{"compound": "CsTe2S4", "space_group": "P1", "method": "r²SCAN", "magnetic moment [Bohr magnetons per atom]": 0.00}
{"compound": "SnAg2TeS2", "space_group": "Cmc21, No. 36", "method": "r²SCAN+rVV10", "magnetic moment [Bohr magnetons per atom]": 0.00}
{"compound": "B2 MgLa", "space_group": "Pm-3m, No. 221", "method": "r²SCAN", "magnetic moment [Bohr magnetons per atom]": 0.00}
{"compound": "SnMnSr2O6", "space_group": "Fm-3m, No. 225", "method": "r²SCANh", "magnetic moment [Bohr magnetons per atom]": 0.00}
{"compound": "Al4Fe5Si", "space_group": "P4/mmm, No. 123", "method": "r²SCAN", "magnetic moment [Bohr magnetons per atom]": 0.00}
{"compound": "GaCu3", "space_group": "P63/mmc, No. 194", "method": "r²SCAN", "magnetic moment [Bohr magnetons per atom]": 0.00}
{"compound": "In3CuP2Te2", "space_group": "P-4m2, No. 115", "method": "r²SCAN", "magnetic moment [Bohr magnetons per atom]": 0.00}
{"compound": "Nb2ScO6", "space_group": "P21/c, No. 14", "method": "r²SCAN", "remark": "the magnetic order is undecided", "magnetic moment [Bohr magnetons per atom]": 0.10}
{"compound": "V2InO5", "space_group": "Cmcm, No. 63", "method": "r²SCAN+U", "remark": "the magnetic order is undecided", "magnetic moment [Bohr magnetons per atom]": 0.38}
{"compound": "Al3ZnNi4", "space_group": "Pmmm, No. 47", "method": "r²SCAN", "magnetic moment [Bohr magnetons per atom]": 0.00}
{"compound": "BaAg2SiTe4", "space_group": "I-42m", "method": "r²SCAN+rVV10", "magnetic moment [Bohr magnetons per atom]": 0.00}
{"compound": "Bi2Hg4Rb3", "space_group": "C2/m, No. 12", "method": "r²SCAN+rVV10", "magnetic moment [Bohr magnetons per atom]": 0.00}
{"compound": "scheelite-type MoSrO4", "method": "r²SCAN+U", "magnetic moment [Bohr magnetons per atom]": 0.00}
{"compound": "Pt2Rh7", "space_group": "P-31m, No. 162", "method": "r²SCAN", "magnetic moment [Bohr magnetons per atom]": 0.00}
{"compound": "K2NaYF6", "space_group": "Fm-3m", "method": "r²SCAN", "magnetic moment [Bohr magnetons per atom]": 0.00}
{"compound": "NbNi12Sb3", "space_group": "Pmm2", "method": "r²SCAN", "magnetic moment [Bohr magnetons per atom]": 0.00}